r2SCAN predicts that Ru interface diffusion at the Rh(111) ∥ TaN(0001) CSL interface (WC-type TaN, Ta termination) (near-coincidence 16:13 cell, rotated through 13.9°, TaN layer under 1.5% and 1.5% in-plane strain) (remark: this method missed its lab check; an idealized interface) has a migration energy of the Ru–vacancy pair on Rh sites along [-101] of 1.65 eV and a migration energy of the Ru–vacancy pair on Rh sites along [1-21] of 1.65 eV.